formula & symmetry & case & method & result \\
\hline
titanium monosilicide & Cmmm, orthorhombic & -1.6% biaxial strain in the (010) plane & DFT-PBE & atomic volume 14.5 Å³/atom \\
ordered Si0.5Sn0.5 & R-3m, rhombohedral & - & DFT-PBEsol & Voigt–Reuss–Hill shear modulus 37.24 GPa; Young's modulus E in the Hill approximation 92.86 GPa; elastic stiffness coefficient c11 118.1 GPa; elastic stiffness coefficient c12 37.25 GPa; elastic stiffness coefficient c13 28.74 GPa \\
Sr2AsNbTe6 & P-3m1, trigonal & - & MACE-MPA-0 (machine-learned potential) & elastic stiffness coefficient c11 52.51 GPa; elastic stiffness coefficient c12 34.00 GPa; elastic stiffness coefficient c13 24.72 GPa; elastic stiffness coefficient c33 46.41 GPa; elastic stiffness coefficient c44 -9.94 GPa \\
VGaAs2I2 & Cm, monoclinic & - & PBE+D3(BJ) & calculated energy gap 0.00 eV \\